Calculated properties

compound, symmetry, theory, result
KTl3C4O12, R32, r²SCAN, intensity reflection coefficient at 450 nm 9 %; intensity reflection coefficient at 550 nm 13 %; intensity reflection coefficient at 633 nm 12 %; intensity reflection coefficient at 650 nm 12 %
Co8Y3LaP8, P4/mmm, r²SCAN, Bader volume averaged over La sites 20.6 Å³; Bader volume averaged over Y sites 13.7 Å³; Bader volume averaged over Co sites 11.3 Å³; Bader volume averaged over P sites 16.7 Å³
CuTlKBr6, P1, r2SCAN+rVV10, electron density-of-states effective mass 7.4 m_e; effective density of states for electrons at T = 300 K 5.1e+20 cm⁻³; spacing of the two lowest conduction bands in the spin channel of the CBM 0.42 eV; valence-band hole effective mass 15 m_e; valence-band density-of-states effective mass 9.8 m_e; valence band effective density of states N_v at 300 K 7.7e+20 cm⁻³
PdFeZr2Sb2, I-42d, r²SCAN, shear elastic modulus 68.1 GPa; Young's modulus (Y) 175 GPa; negative ratio of transverse to axial strain 0.29; mass per unit volume 8.12 g/cm³; B 138 GPa; universal elastic anisotropy index 0.02